DFT results

At the SCAN level, Heusler MnCo2Si (space group Fm-3m) (+4.5% biaxial strain in the (110) plane, other dimensions held) shows a net spin moment of 1.26 μB/atom. In the lab, unstrained MnCo2Si (Fm-3m) shows a saturation moment per atom of 1.27 μB.
At the optB88-vdW level, CoPtCu (space group P4/nmm) shows a net spin moment of 0.63 μB/atom.
At the TM level, Ni3AgN (space group Pm-3m) (-3% biaxial strain in the (001) plane) shows a net spin moment of 0.12 μB/atom.
At the DFT-PBEsol level, MgPrZn (space group P-62m, #189) shows a net spin moment of 0.84 μB/atom.
According to DFT-PBEsol, MnRu3Ga2 (space group P-3m1) (on the lattice of MnNi3Ga2) has a net spin moment of 0.39 μB/atom.
At the N12 level, Cu4MnSe4 (space group I-42m, #121) (at a pressure of 4 GPa) shows a net spin moment of 0.33 μB/atom.
According to r2SCAN+rVV10, TiNi3 (space group Pm-3m, #221) (lattice fixed to that of TiRh3) has a net spin moment of 0.00 μB/atom.
At the HSEsol level, Ni2In-type MnCoGe (under biaxial strain of +2.4% in the (10-10) plane) shows a net spin moment of 1.56 μB/atom. As measured, unstrained MnCoGe (Ni2In type, P63/mmc) has a saturation moment per atom of 0.92 μB (approximate).
According to PBEsol+SOC, MnGaO3 (space group P6_3/mmc, #194) (lattice fixed to that of NiGaO3) has a net spin moment of 0.80 μB/atom.
According to DFT-PBEsol, LiSmS2 (space group R-3m, #166) has a net spin moment of 1.25 μB/atom.
At the DFT (r2SCAN) level, Zr2FeHg (space group P4/mmm, #123) shows a net spin moment of 0.11 μB/atom.
According to DFT-PBEsol, rhombohedral perovskite PrNiO3 has a net spin moment of 0.38 μB/atom.